formula  space group  system  method  remark  result
Mn2FeAl  Pmmm  -  r2SCAN  -  plasma frequency 2.34 eV; rms Fermi velocity 2.39 ×10⁵ m/s; resistivity times mean free path 22.7 ×10⁻¹⁶ Ω m²; lowest plasma frequency 1.29 eV; highest plasma frequency 2.74 eV; resistivity times mean free path along best axis 16.1 ×10⁻¹⁶ Ω m²
KTl2Zn2F7  I4/mmm  -  r2SCAN  -  formation energy -2.5 eV/atom
Zn3MnSe4  P-43m  -  r2SCAN  -  bulk modulus 62 GPa
Er(OH)2Cl  P21/m  -  HSE06  4f levels left out  calculated least direct gap 6.25 eV
La4TaN5  I4  -  r2SCAN  -  shear modulus 69.0 GPa; Young's modulus 174 GPa; Poisson ratio 0.26; density 7.96 g/cm³; hydrostatic bulk modulus 121 GPa; universal anisotropy index 0.17
RbVO2(SeO4)·3H2O  P21  -  r2SCAN  -  formation energy -1.4 eV/atom
K2NaTlP2  Ibam  -  HSE06  -  calculated band gap 1.4 eV
Pd2Au2Zn5  P-1  -  r2SCAN  -  mean interband ε2 from 800 to 2500 nm 36
ullmannite-type IrSbSe  P213  193Ir Mössbauer spectrum  r2SCAN  -  isomer shift against Ir metal (Ir) -0.67 mm/s
CsLuMnSe3  Cmcm  -  HSE06  -  calculated band gap 3.1 eV
(CH6N3)(BF4)  R3m  -  r²SCAN+rVV10 shifted to the HSE06 gap  -  onset of direct absorption at 1 per μm 7.40 eV; calculated onset above band gap 0.05 eV; onset of direct absorption at 10 per μm 7.41 eV; direct absorption at 589 nm 0.00 per μm; efficiency of an ideal solar cell 0.5 μm thick by direct absorption 0.0 %
MgHfPt4Si2  Amm2  -  r2SCAN  -  colour CIELAB (L*) 73; colour CIELAB (a*) 4; colour CIELAB (b*) 0.00; colour CIELAB (C*) 4
ZnPt3O6  Cmmm  -  r²SCAN shifted to the HSE06 gap  -  calculated onset above band gap 0.15 eV; onset of direct absorption at 10 per μm 1.69 eV; efficiency of an ideal solar cell 0.5 μm thick by direct absorption 28.8 %
Ti2Ni9As  P4/mmm  -  r2SCAN  -  width of hyperbolic range 0.00 eV; mean interband ε2 from 800 to 2500 nm 49
Ba3Ag2In  Cmmm  -  r2SCAN  -  states at the Fermi level 0.63 per eV per atom
Ta3Zn3N  Fd-3m  -  r2SCAN  -  field gradient Vzz (Ta) -14.5 ×10²¹ V/m²; field gradient's asymmetry (Ta) 0.11; quadrupole coupling size (Ta) 1114 MHz; highest NQR line (Ta) 238 MHz; field gradient Vzz (N) -0.14 ×10²¹ V/m²; field gradient's asymmetry (N) 0.00